Calculated properties

When YSe (Fm-3m) (on the lattice of YS) is calculated with hybrid DFT (HSE06), the N(E) within ~0.2 eV of EF is 0.365 states/eV per atom and the average band velocity magnitude at EF is 11.36 10⁵ m/s.

We ran WC on Ti6CrSb2 (Amm2) (+2% strain along [001], no Poisson relaxation) and found that its N(E) within ~0.2 eV of EF is 1.107 states/eV per atom.

We ran BEEF-vdW on RuRhCo6 (Pmm2) and found that its N(E) within ~0.2 eV of EF is 1.146 states/eV per atom, its spin polarisation near the Fermi level is -12.99 % and its maximum site-projected spin moment is 1.666 μB.

We ran AM05 on Nb2Co3Al3 (P4mm) (+2.25% uniaxial strain along [110]) and found that its N(E) within ~0.2 eV of EF is 0.719 states/eV per atom.

When ScIr2Al (Fm-3m) (fixed ScIr2Cd cell) is calculated with optB86b-vdW, the N(E) within ~0.2 eV of EF is 0.129 states/eV per atom, the Hill shear modulus is 75.51 GPa, the E_VRH is 188.5 GPa, the C11 is 224.5 GPa, the C12 is 74.92 GPa and the C44 is 75.99 GPa.

When B2 MnPd (Pm-3m) (-3% biaxial strain in the (111) plane) is calculated with hybrid DFT (HSE06) (remark: not the ground state), the N(E) within ~0.2 eV of EF is 0.451 states/eV per atom, the spin polarisation near the Fermi level is -40.34 %, the maximum site-projected spin moment is 4.444 μB, the total energy per atom referenced to zero strain is 22.73 meV atom⁻¹ and the mean in-plane stress σ∥ (positive = tensile) is -7.577 GPa. In experiments on unstrained MnPd (P4/mmm), the ordered moment is 4.4 μB (for Mn, neutron diffraction).

We ran DFT (LDA) on ZnInF6 (R-3) (+2.4% uniaxial strain along [0001], other dimensions held) and found that its N(E) within ~0.2 eV of EF is 1.368 states/eV per atom.

We ran DFT (PBEsol) on CaAuSb (P63mc) ((10-10)-plane biaxial strain: +1.6%) (remark: doubtful: the average over energy may be far from the value at the Fermi level itself, and can even change the other way) and found that its N(E) within ~0.2 eV of EF is 0.056 states/eV per atom.

We ran hybrid DFT (HSE06) on Nb2V2C3 (C2/m) and found that its N(E) within ~0.2 eV of EF is 0.366 states/eV per atom, its Hill shear modulus is 155.7 GPa, its E_VRH is 387.0 GPa, its ν_VRH is 0.243, its longitudinal acoustic velocity (polycrystalline average) is 8.167 km/s and its polycrystalline shear wave velocity is 4.760 km/s.

When SnZrSe2Te2 (Cm) (-3.6% biaxial strain in the (100) plane) is calculated with DFT (LDA), the N(E) within ~0.2 eV of EF is 0.267 states/eV per atom.

We ran DFT (r2SCAN) on Mn2FePdNi2 (P3m1) and found that its N(E) within ~0.2 eV of EF is 0.619 states/eV per atom, its spin polarisation near the Fermi level is -57.01 % and its maximum site-projected spin moment is 3.777 μB.

We ran hybrid DFT (HSE06) on GeSi7C2 (Imm2) and found that its N(E) within ~0.2 eV of EF is 0.043 states/eV per atom.

When β1-Ni3Si ((110)-plane biaxial strain: -1%) is calculated with MS2, the N(E) within ~0.2 eV of EF is 0.543 states/eV per atom, the average band velocity magnitude at EF is 1.695 10⁵ m/s, the total energy per atom referenced to zero strain is 2.918 meV atom⁻¹ and the mean in-plane stress σ∥ (positive = tensile) is -4.775 GPa.

We ran rSCAN on A15 Nb3Si (Pm-3n) (+2.4% biaxial strain in the (111) plane, other dimensions held) and found that its N(E) within ~0.2 eV of EF is 1.325 states/eV per atom.

We ran optB88-vdW on Hf4TiMo (Amm2) (external pressure of 8 GPa) and found that its N(E) within ~0.2 eV of EF is 1.204 states/eV per atom.

When TiPtAl (P63/mmc) is calculated with DFT (r2SCAN), the N(E) within ~0.2 eV of EF is 0.647 states/eV per atom.

We ran WC on Ba3SrMg4 (P4/mmm) and found that its N(E) within ~0.2 eV of EF is 0.861 states/eV per atom.

When Ti2NbVSi4 (Pmmm) ((010)-plane biaxial strain: -3%) is calculated with TPSS, the N(E) within ~0.2 eV of EF is 0.465 states/eV per atom.

When HfNi3Si4 (Pm) ((010)-plane biaxial strain: -1.5%) is calculated with DFT (r2SCAN), the N(E) within ~0.2 eV of EF is 0.387 states/eV per atom, the total energy per atom referenced to zero strain is 5.417 meV atom⁻¹ and the mean in-plane stress σ∥ (positive = tensile) is -4.114 GPa.

We ran DFT (PBEsol) on CsTaCl3 (P63/mmc) (remark: doubtful: a missing or small moment may come from starting with too little spin, or none) and found that its N(E) within ~0.2 eV of EF is 0.338 states/eV per atom.

We ran DFT (LDA) on Ti2Ga (Cmcm) ([001], [100] shear strain component = +4.5%) (remark: doubtful: the average over energy may be far from the value at the Fermi level itself, and can even change the other way) and found that its N(E) within ~0.2 eV of EF is 1.052 states/eV per atom.

We ran HSEsol on YbNiIn2 (Cmcm) and found that its N(E) within ~0.2 eV of EF is 0.369 states/eV per atom.

We ran DFT (LDA) on Hf3B4 (Immm) (external pressure of 10 GPa) (remark: doubtful: the average over energy may be far from the value at the Fermi level itself, and can even change the other way) and found that its N(E) within ~0.2 eV of EF is 0.393 states/eV per atom.

We ran DFT (PBEsol) on Hf2Zr2N3 (R3m) (+1.6% [0001] uniaxial strain) and found that its N(E) within ~0.2 eV of EF is 0.627 states/eV per atom, its total energy per atom referenced to zero strain is 3.221 meV atom⁻¹ and its axial stress under uniaxial loading (tensile positive) is 5.124 GPa.